First-principles data

Within r2SCAN+rVV10, a free-standing (100) film of 6 cation layers cut from monoclinic (P21/c) Hf0.5Zr0.5O2 (Hf and Zr in alternate planes, at -1.5% biaxial strain, bare) (remark: not checked against measurements) is found to have a mean cation q_Bader (cation layer 1 from the surface, two-face average) of 2.58 e, a mean cation q_Bader (cation layer 2 from the surface, two-face average) of 2.65 e and a mean cation q_Bader (cation layer 3 from the surface, two-face average) of 2.66 e.